r2SCAN+rVV10 run on TeO2 in P-1 finished: stiffness coefficient c45 = -1.4 GPa, stiffness coefficient c46 = 16.5 GPa, stiffness coefficient c56 = 1.8 GPa
r²SCAN run on BaNi2Si2 in Cmcm finished: stiffness coefficient c44 = 44.4 GPa, stiffness coefficient c55 = 13.9 GPa, stiffness coefficient c66 = 82.3 GPa
r²SCAN run on SrAg2RuF8 in P2/m finished: stiffness coefficient c46 = -3.9 GPa
r²SCAN run on Gd2ZnO4 in C2/m finished: stiffness coefficient c44 = 32.8 GPa, stiffness coefficient c55 = 61.1 GPa, stiffness coefficient c66 = 72.2 GPa, stiffness coefficient c15 = -39.0 GPa, stiffness coefficient c25 = -23.8 GPa, stiffness coefficient c35 = -18.0 GPa
r²SCAN run on Sr2O(SO4) in C2/m (remark: elastically unstable) finished: stiffness coefficient c11 = 82.4 GPa, stiffness coefficient c12 = 39.0 GPa, stiffness coefficient c13 = 21.9 GPa, stiffness coefficient c22 = 86.0 GPa, stiffness coefficient c23 = 14.6 GPa, stiffness coefficient c33 = 68.1 GPa
r²SCAN run on Sc3RuB7 in Cmcm finished: stiffness coefficient c11 = 437 GPa, stiffness coefficient c12 = 91.1 GPa, stiffness coefficient c13 = 89.4 GPa, stiffness coefficient c22 = 385 GPa, stiffness coefficient c23 = 91.9 GPa, stiffness coefficient c33 = 471 GPa
r2SCAN+rVV10 run on KCuTe in P63/mmc finished: stiffness coefficient c11 = 95.9 GPa, stiffness coefficient c12 = 34.5 GPa, stiffness coefficient c13 = 13.7 GPa, stiffness coefficient c33 = 38.4 GPa, stiffness coefficient c44 = 16.7 GPa
r²SCAN run on Co5RhAl6 in Cmmm finished: stiffness coefficient c11 = 359 GPa, stiffness coefficient c12 = 56.2 GPa, stiffness coefficient c13 = 109 GPa, stiffness coefficient c22 = 359 GPa, stiffness coefficient c23 = 109 GPa, stiffness coefficient c33 = 328 GPa
r2SCAN+rVV10 run on C8H8Br2 in P21/c finished: stiffness coefficient c46 = -0.7 GPa
r²SCAN run on Fe2Pd6Au in C2/m finished: stiffness coefficient c46 = -0.3 GPa
r²SCAN run on Hf2Al in I4/mcm finished: stiffness coefficient c11 = 163 GPa, stiffness coefficient c12 = 88.5 GPa, stiffness coefficient c13 = 88.3 GPa, stiffness coefficient c33 = 193 GPa, stiffness coefficient c44 = 85.0 GPa, stiffness coefficient c66 = 66.6 GPa
r2SCAN+U run on MnV2O6 in C2/m finished: stiffness coefficient c44 = 50.7 GPa, stiffness coefficient c55 = 28.6 GPa, stiffness coefficient c66 = 24.2 GPa, stiffness coefficient c15 = -23.6 GPa, stiffness coefficient c25 = 11.6 GPa, stiffness coefficient c35 = -27.6 GPa
r²SCAN run on La2C2O in C2/c finished: stiffness coefficient c44 = 28.7 GPa, stiffness coefficient c55 = 36.7 GPa, stiffness coefficient c66 = 33.6 GPa, stiffness coefficient c15 = 11.9 GPa, stiffness coefficient c25 = 14.2 GPa, stiffness coefficient c35 = 2.3 GPa
r2SCAN+rVV10 run on HfTe4Cl6 in P-1 finished: stiffness coefficient c24 = 9.8 GPa, stiffness coefficient c25 = -3.7 GPa, stiffness coefficient c26 = -4.0 GPa, stiffness coefficient c34 = -0.5 GPa, stiffness coefficient c35 = 3.0 GPa, stiffness coefficient c36 = 1.2 GPa
r²SCAN run on Zr2TiPt in P4/mmm finished: stiffness coefficient c11 = 170 GPa, stiffness coefficient c12 = 119 GPa, stiffness coefficient c13 = 102 GPa, stiffness coefficient c33 = 185 GPa, stiffness coefficient c44 = 45.3 GPa, stiffness coefficient c66 = 50.2 GPa
r²SCAN run on Sr2PtCu3Ge4 in P-4m2 finished: stiffness coefficient c11 = 131 GPa, stiffness coefficient c12 = 39.8 GPa, stiffness coefficient c13 = 71.6 GPa, stiffness coefficient c33 = 130 GPa, stiffness coefficient c44 = 39.9 GPa, stiffness coefficient c66 = 28.6 GPa
r²SCAN run on MoSi in Pnma finished: stiffness coefficient c44 = 108 GPa, stiffness coefficient c55 = 150 GPa, stiffness coefficient c66 = 153 GPa
r²SCAN run on Ag6Sn in R-3m (remark: elastically unstable) finished: stiffness coefficient c11 = 147 GPa, stiffness coefficient c12 = 76.1 GPa, stiffness coefficient c13 = 60.0 GPa, stiffness coefficient c33 = 159 GPa, stiffness coefficient c44 = 13.9 GPa, stiffness coefficient c14 = 24.2 GPa
r²SCAN run on Ba6AgIn in I4/mmm finished: stiffness coefficient c11 = 24.6 GPa, stiffness coefficient c12 = 8.9 GPa, stiffness coefficient c13 = 6.8 GPa, stiffness coefficient c33 = 24.4 GPa, stiffness coefficient c44 = 7.8 GPa, stiffness coefficient c66 = 9.6 GPa
r²SCAN run on Li2CdSiO4 in Pnma finished: stiffness coefficient c11 = 108 GPa, stiffness coefficient c12 = 82.1 GPa, stiffness coefficient c13 = 42.1 GPa, stiffness coefficient c22 = 203 GPa, stiffness coefficient c23 = 79.7 GPa, stiffness coefficient c33 = 147 GPa
r²SCAN run on Sr(NH2)2 in P21/c finished: stiffness coefficient c11 = 33.3 GPa, stiffness coefficient c12 = 18.6 GPa, stiffness coefficient c13 = 19.4 GPa, stiffness coefficient c22 = 42.0 GPa, stiffness coefficient c23 = 29.7 GPa, stiffness coefficient c33 = 32.3 GPa
r²SCAN run on Nb2Pt3S8 in Pbam finished: stiffness coefficient c11 = 40.4 GPa, stiffness coefficient c12 = 15.9 GPa, stiffness coefficient c13 = 11.5 GPa, stiffness coefficient c22 = 57.8 GPa, stiffness coefficient c23 = 14.7 GPa, stiffness coefficient c33 = 165 GPa
r²SCAN run on BaCaV2O7 in Pnma finished: stiffness coefficient c11 = 89.9 GPa, stiffness coefficient c12 = 46.8 GPa, stiffness coefficient c13 = 38.9 GPa, stiffness coefficient c22 = 110 GPa, stiffness coefficient c23 = 31.1 GPa, stiffness coefficient c33 = 72.1 GPa
r2SCAN+rVV10 run on HgIn2Se4 in I-4 finished: stiffness coefficient c11 = 44.8 GPa, stiffness coefficient c12 = 26.4 GPa, stiffness coefficient c13 = 28.7 GPa, stiffness coefficient c33 = 47.4 GPa, stiffness coefficient c44 = 23.8 GPa, stiffness coefficient c66 = 23.0 GPa